Calculated properties

## 4H-SiC (P63mc), Na on Si's site, 4H polytype, quasi-cubic (k) Si site, neutral, 3 unpaired electrons
r2SCAN + T-matrix results
remark: not checked against measurements; leaves out scattering by the defect's spin or reorientation; the change in the bonds probably reaches beyond the atoms calculated
resonance frequency for phonon scattering: 5.1 THz

## C (Fd-3m), Ir on C's site, charge +1
HSE06 (partly with r2SCAN force constants) + T-matrix results
remark: not checked against measurements; from a small supercell, whose images affect the defect strongly
resonance frequency for phonon scattering: 4.9 THz

## zinc blende GaAs (No. 216), C(Ga) defect, neutral, 1 unpaired electron
PBEsol (partly with r2SCAN force constants) + T-matrix results
remark: not checked against measurements; leaves out scattering by the defect's spin or reorientation; the change in the bonds probably reaches beyond the atoms calculated; from a small supercell, whose images affect the defect strongly
resonance frequency for phonon scattering: 3.3 THz